DFT results

formula	case	functional	spin density integrated over the atom's Voronoi cell [electrons]	spin-up minus spin-down s occupation in the atom's PAW sphere [electrons]	p-orbital spin population in the atom's PAW sphere [electrons]	d-orbital spin population in the atom's PAW sphere [electrons]
4H-SiC	Ga substitutional on Si, 4H polytype, charge 0, spin 1/2, on the hexagonal site of Si, about C1 symmetry, nucleus: Si with 4 C at 1.87 to 1.90 Å, 4.86 Å from the atom with the most spin	HSE06	0.010	-0.002	0.005	0.007